DFT results

With PBEsol, we obtain for N substituting for O (site 2 of 3) in ordered Hf0.25Ti0.75O2 (space group C222, no. 21) (substitution level 1/24) a highest spin magnetic moment among all atomic sites of 0.474 Bohr magnetons.

Calculations on a sheet of molysite (FeCl3) (space group R-3) (2 layers) with rev-vdW-DF2 (remark: not the ground state) yield a highest spin magnetic moment among all atomic sites of 3.841 Bohr magnetons.